Computed values

HSE06 hybrid DFT predicts that a substitutional fluorine impurity (F_O) in amorphous In-Ga-Zn-O of composition In:Ga:Zn = 5:1:3 (site-averaged) (remark: a learned potential made the glass; not checked against measurements; the sites that gave a value needn't be typical; some of the neutral vacancies are shallow in r2SCAN, and may ionise in a larger cell) has a Fermi level, counted upwards from the conduction band minimum, at which the ion takes two electrons and parts into a neutral O vacancy and a distant ion (charge +1) of 0.92 eV. G0W0@ωB97X-D3(BJ)//ωB97X-D3(BJ) predicts that gaseous InClBr2 (name: dibromochloroindium) has an ionization energy of occupied level 1, counted from the highest, degenerate levels grouped of 11.2 eV.